{"compound": "bare Ru(0001) surface", "system": "ordered monolayer of the thiol C11H24S (R-SH → RS* + ½ H2, R = undecyl), 5.29 molecules/nm², 1 per cell", "method": "optB88-vdW on rev-vdW-DF2 geometries", "remark": "not checked against measurements; noisy by about 0.05 eV", "work function of the bare surface [eV]": 5.31}
{"compound": "bare Ag(111) surface", "system": "ordered monolayer of the thiol C6H6S (R-SH → RS* + ½ H2, R = phenyl), 4.63 molecules/nm², 2 per cell", "method": "r²SCAN+rVV10 on rev-vdW-DF2 geometries", "remark": "not checked against measurements", "work function of the bare surface [eV]": 4.53}
{"compound": "bare Cu(100) surface", "system": "ordered monolayer of the thiol C12H10S (R-SH → RS* + ½ H2, R = biphenyl-4-yl), 3.94 molecules/nm², 2 per cell", "method": "rev-vdW-DF2", "remark": "not checked against measurements", "work function of the bare surface [eV]": 4.82}
{"compound": "bare W(110) surface", "system": "ordered monolayer of the carboxylic acid C12H24O2 (R-COOH → RCOO* + ½ H2, R = undecyl), 3.54 molecules/nm², 1 per cell", "method": "optB88-vdW on rev-vdW-DF2 geometries", "remark": "not checked against measurements; noisy by about 0.05 eV", "work function of the bare surface [eV]": 5.06}
{"compound": "bare TiN(100)", "system": "ordered monolayer of the thiol C11H24S (R-SH → RS* + ½ H2, R = undecyl), 3.2 molecules per nm², 2 per cell", "method": "optB88-vdW on rev-vdW-DF2 geometries", "remark": "not checked against measurements; noisy by about 0.05 eV", "work function of the bare surface [eV]": 3.19}
{"compound": "bare Mo(110) surface", "system": "ordered monolayer of the carboxylic acid C12H24O2 (R-COOH → RCOO* + ½ H2, R = undecyl), 4.09 molecules/nm², 2 per cell", "method": "BEEF-vdW on rev-vdW-DF2 geometries", "remark": "not checked against measurements", "work function of the bare surface [eV]": 4.80}
{"compound": "bare Au(111)", "system": "ordered monolayer of the thiol C12H26S (R-SH → RS* + ½ H2, R = dodecyl), 3.92 molecules per nm², 2 per cell", "method": "BEEF-vdW on rev-vdW-DF2 geometries", "remark": "not checked against measurements; without the herringbone reconstruction", "work function of the bare surface [eV]": 5.39}
{"compound": "bare Co(0001) surface", "system": "ordered monolayer of the phosphonic acid C11H23O3P (R-PO(OH)2 → RPO3H* + ½ H2, R = undec-10-enyl), 4.76 molecules/nm², 1 per cell", "method": "optB88-vdW on rev-vdW-DF2 geometries", "remark": "not checked against measurements; noisy by about 0.05 eV", "work function of the bare surface [eV]": 5.24}